{"compound": "fluorinated β-Ga2O3(010) with 11.6×10¹⁴ F/cm²", "system": "reaction Ga(tfac)2* + F* + Htfac(g) → Ga(tfac)3* + HF(g) (tfac = trifluoroacetylacetonate) at a top Ga atom (originally bonded to 3 F and 2 O), 1.37 nm² cell", "method": "rev-vdW-DF2//r2SCAN+rVV10", "remark": "not checked against measurements; a state may be metastable; crowded by its periodic images; the surface is metastable, as it has a lower form", "ΔE of ligand uptake [eV]": 0.50}
{"compound": "SiO2(0001) (α-quartz) with a surface hydroxyl density of 9.7 nm⁻² in the form of geminal silanols", "system": "etch step (*O)2SiF(OH) + HF(g) + NH3(g) → (*O)SiF2(OH) + *OH + NH3(g) (HF breaking the Si-O back bond, with NH3 as the proton's relay), 1.44 nm² cell", "method": "ωB97M-V//r2SCAN+rVV10 with a CCSD(T) cluster correction", "remark": "r2SCAN+rVV10 missed its lab check on barriers", "reaction barrier with respect to the path's starting point [eV]": 1.20, "energy of the TS referenced to the separated reactants [eV]": 0.06, "Ea,rev (from an intermediate) [eV]": 0.62, "effective barrier including desorption, defined as the largest rise from any state to a later state [eV]": 1.20}
{"compound": "clean Ru(0001) single-crystal surface", "system": "ordered monolayer of the thiol C6HF5S (R-SH → RS* + ½ H2, R = pentafluorophenyl), 2.65 molecules per nm², 1 per cell", "method": "rev-vdW-DF2", "remark": "a ring has leant over, and binds through its carbons", "mean count of surface attachment bonds [per molecule]": 7, "average length of the bonds between the molecule's carbon and surface ruthenium [Å]": 2.18, "bond length between the molecule's anchoring F atom and the substrate Ru [Å]": 2.29, "average length of the bonds between the molecule's sulfur and surface ruthenium [Å]": 2.52}
{"compound": "MoN", "space_group": "Pnma", "system": "Br trapped at a vacancy of N", "method": "r²SCAN", "remark": "not checked against measurements; the small cell strains the interstitial, raising its energy", "log10 of the vacancy-to-host-atom ratio at which half of the bromine is trapped at 100 °C": -54.7, "log10 of the vacancy-to-host-atom ratio at which half of the bromine is trapped at 400 °C": -30.3, "log10 of the vacancy-to-host-atom ratio at which half of the bromine is trapped at 800 °C": -18.9}
{"compound": "alpha-alumina", "space_group": "#167", "system": "niobium replacing aluminum, net spin 2 μB at charge 0 and 3 μB at charge -1", "method": "HSE", "remark": "such values missed their lab check", "spectral width of the emission at T = 0 K (h⁺ capture, initial q = -1) [eV]": 0.74}
{"compound": "Al1 Ga3 P4", "space_group": "#215", "system": "rhodium replacing gallium, an ordered alloy", "method": "HSE", "distance between Rh and its nearest neighbor P in the +2 charge state [Å]": 2.26, "distance of the Rh atom from the lattice site, charge +2 [Å]": 0.01, "distance between Rh and its nearest neighbor P in the +1 charge state [Å]": 2.28, "distance of the Rh atom from the lattice site, charge +1 [Å]": 0.10, "distance between Rh and its nearest neighbor P in the 0 charge state [Å]": 2.28, "distance of the Rh atom from the lattice site, charge 0 [Å]": 0.28}
{"compound": "amorphous In-Ga-Zn oxide (In:Ga:Zn = 3:2:1)", "system": "O atom (bonded to 1 In, 1 Ga and 1 Zn; 3.98 Å from the defect) at an O vacancy holding two H (charge 0; as two H on metals; the missing O was bonded to 2 In, 1 Ga and 1 Zn; nearest metals Zn at 1.7 Å, Ga at 2.0 Å, In at 2.8 Å, In at 2.8 Å and In at 3.2 Å)", "method": "r²SCAN", "remark": "such values missed their lab check; a learned potential made the glass; includes a lasting rearrangement of the glass", "¹⁷O QCC (C_Q) [MHz]": 5.51, "electric field gradient asymmetry parameter": 0.50}
{"compound": "a free-standing (101) film of 5 cation layers cut from tetragonal (P42/nmc) Hf0.5Zr0.5O2", "system": "indexed on a 3.6 × 3.6 × 5.2 Å cell, Hf and Zr in alternate planes, with 6 H2O taken up on each face per 45 Å² cell", "method": "PBEsol on r2SCAN+rVV10 geometries", "remark": "the same calculation in r2SCAN+rVV10 missed its lab check; the bare film is only metastable", "reaction energy per H2O taken up by the bare film (negative if exothermic) [eV]": -0.999}
{"compound": "dimerized Ge(100) (2×1) with a monolayer of Cl, one on each dimer atom", "system": "C atom (in C8H24HfN4; bonded to 3 H and N; C-N 1.45 Å; one of 6 alike) of reacted Hf(NMe2)4 (turned into C8H24ClHfN4 (with Cl from the slab, on Ge)), coverage 0.78 per nm²", "method": "r2SCAN on r2SCAN+rVV10 geometries", "remark": "other products may be lower", "Bader atomic charge q(C) in the electronic ground state [e]": 0.48, "atoms-in-molecules (AIM) charge on C with the core vacancy present and its charge counted [e]": -0.72, "Bader electrons gained by the adsorbate upon core-hole creation (overestimates the charge transfer)": 0.12, "range of initial-state C 1s core-level shifts among like atoms (max − min) [eV]": 0.60}
{"compound": "gallium zinc oxide (amorphous, 1 Ga per 1 Zn)", "system": "O atom (bonded to 1 Ga and 3 Zn; 3.03 Å from the defect) at an O vacancy holding two H (charge +2; as one H on metal and a hydroxyl; the missing O was bonded to 2 Ga and 1 Zn; nearest metals Ga at 1.9 Å, Ga at 1.9 Å, Ga at 3.5 Å, Zn at 3.8 Å and Ga at 3.8 Å)", "method": "r²SCAN", "remark": "such values missed their lab check; a learned potential made the glass; includes a lasting rearrangement of the glass", "¹⁷O QCC (C_Q) [MHz]": 2.56, "electric field gradient asymmetry parameter": 0.73}
{"compound": "bilayer of a-HfO2 on top of a-InGaZn4O7", "system": "Zn atom (bonded to 3 O at 1.94 to 2.10 Å and 1 Zn at 2.61 Å; 1.7 Å from the defect's centre; 2.6 Å into the amorphous InGaZn4O7 from the interface) at an O vacancy (charge 0; 2.7 Å into the amorphous InGaZn4O7 from the interface) in a stack", "method": "r2SCAN ΔSCF on HSE06 geometries", "remark": "atoms' shifts narrowly missed their lab check; one small model of the interface", "Zn 2p chemical shift from the average binding energy in the bulk-like region of the amorphous InGaZn4O7 in the absence of the defect [eV]": -0.07}
{"compound": "the reaction SiHCl3* → SiCl3* + H* on Ru/Si-terminated CsCl-type RuSi(110) precovered with 2.1 tmm per nm²", "system": "0.97 nm² cell, tmm: trimethylenemethane", "method": "harmonic transition-state theory on optB88-vdW//rev-vdW-DF2", "remark": "the same calculation in rev-vdW-DF2 missed its lab check on clean surfaces' barriers; it may split as it lands; a lower path may have been missed; may be too fast, as any rise to the separated fragments isn't counted", "log₁₀ of the forward rate constant kf (s⁻¹) at 200 °C": 10.4, "log₁₀ of the forward rate constant kf (s⁻¹) at 300 °C": 10.6, "log₁₀ of the forward rate constant kf (s⁻¹) at 400 °C": 10.8}
{"compound": "bare InP(110) surface", "system": "neutral Bi atom on P's site, 1.47 nm² cell", "method": "r2SCAN+rVV10", "average distance from the bismuth atom in the uppermost atomic layer to the host atoms bonded to it [Å]": 2.87, "d_mean of the Bi–host bonds, Bi in the 2nd atomic layer [Å]": 2.82, "average Bi–host bond length for Bi in the third atomic layer [Å]": 2.82, "d̄_Bi-host, fourth atomic layer [Å]": 2.79, "mean bond length ⟨d(Bi–host)⟩ for Bi at a site in the 6th atomic layer [Å]": 2.79}
{"compound": "hydroxylated rutile SnO2(110), with 4.7 terminal OH and 4.7 bridging OH per nm²", "system": "ordered monolayer of the aminosilane C22H49NSi (O-H* + R-SiMe2(NMe2) → O-SiMe2R* + HNMe2, R = octadecyl), 3.11 molecules per nm², 2 per cell", "method": "rev-vdW-DF2", "remark": "sensitive to the slab's thickness", "number of gauche defects in the tails [per cell]": 1, "mean count of surface attachment bonds [per molecule]": 1, "average length of the bonds between the molecule's silicon and surface oxygen [Å]": 1.72}
{"compound": "MgCp2 adsorbed on a free monolayer of h-BN", "system": "coverage 0.74 per nm², intact", "method": "rev-vdW-DF2//r2SCAN+rVV10", "remark": "not checked against measurements", "adsorbate binding energy Eb (more negative = stronger binding) [eV]": -0.41}
{"compound": "gas-phase silylation TS for MoOF4 + SiHCl3 → MoO(SiCl3)F3 + HF", "system": "singlet path", "method": "ωB97X-V", "H-F distance (forming bond) [Å]": 1.23, "MBO(H···F) for the bond being formed": 0.36}
{"compound": "rhombohedral LaAlO3", "space_group": "R-3c", "system": "Si on O's site", "method": "r2SCAN with HSE06 band edges", "remark": "r2SCAN misplaces the host's 4f levels; a charge may not be stable; the host's gap may be too narrow", "triple donor level (+3/+2) above Ev [eV]": 3.29, "triple donor level (+3/+2) below Ec [eV]": 2.03, "acceptor ionization energy (0/−1) [eV]": 4.05, "acceptor level (0/−1) below Ec [eV]": 1.27}
{"compound": "monoclinic zirconia", "space_group": "#14", "system": "defect pair of strontium replacing zirconium and niobium replacing zirconium, charge -2, spin 1/2, about C1 symmetry, nucleus: Zr with 7 O at 1.99 to 2.31 Å, 3.92 Å from the atom with the most spin", "method": "HSE", "remark": "hardly checked against measurements for such a metal; the isotropic part is numerically unsure by about 3 MHz; the isotropic part lacks core polarization", "a_iso(⁹¹Zr) [MHz]": 3.77}
{"compound": "wurtzite Al0.67Sc0.33N with As on 8.33% of the anion sites", "system": "stress-free, one quasi-random Al32Sc16N44As4 cell, single domain", "method": "r2SCAN+rVV10", "remark": "not checked against measurements", "second-order elastic constant C11 [GPa]": 285, "second-order elastic constant C12 [GPa]": 140, "second-order elastic constant C13 [GPa]": 110, "second-order elastic constant C33 [GPa]": 249, "second-order elastic constant C44 [GPa]": 86}
{"compound": "atomic H adsorbed on Ir(111) precovered with 3.9 CO per nm²", "system": "1.03 nm² cell", "method": "rev-vdW-DF2", "minimum adsorbate–surface H–Ir distance [Å]": 1.60}
{"compound": "one Se atom on free-standing monolayer h-BN with a single B vacancy whose 3 rim atoms are replaced by O", "system": "where it lands", "method": "r2SCAN+rVV10", "separation from the middle plane of the host sheet [Å]": 2.14, "atoms-in-molecules (Bader) charge of the selenium atom [e]": -0.19, "magnetic moment in the PAW sphere of Se [Bohr magnetons]": 0.00, "closest Se···N contact distance between guest and sheet [Å]": 2.04, "max. atomic displacement (sheet) [Å]": 0.28, "net spin magnetic moment μs [Bohr magnetons]": 0.00}
{"compound": "atomic N adsorbed on Rh(111) precovered with 1.3 hfac per nm²", "system": "1.57 nm² cell, hfac: hexafluoroacetylacetonate", "method": "rev-vdW-DF2", "remark": "this method missed its lab check on clean surfaces; the clean surface's cell may differ in width", "E_ads − E_ads(clean surface), positive if weaker [eV]": 0.04}
{"compound": "Hf(cyclo[CCHCHCHCH])Cl adsorbed on Hf/N-terminated HfN(100)", "method": "rev-vdW-DF2", "minimum adsorbate–surface Hf–N distance [Å]": 2.12, "shortest bond between an Hf atom of the adsorbate and an Hf atom of the surface [Å]": 3.15, "minimum adsorbate–surface C–Hf distance [Å]": 2.27, "minimum adsorbate–surface Cl–Hf distance [Å]": 2.67, "r_max(Hf–C), adsorbate-internal bonds [Å]": 2.58, "maximum C–C bond distance in the adsorbate [Å]": 1.45}
{"compound": "Al3 In1 P4", "space_group": "#215", "system": "tungsten replacing indium, an ordered alloy", "method": "r2SCAN with HSE06 band edges", "remark": "such peaks were too low in GaN", "Eem (radiative h⁺ capture, initial charge 0) [eV]": 1.53}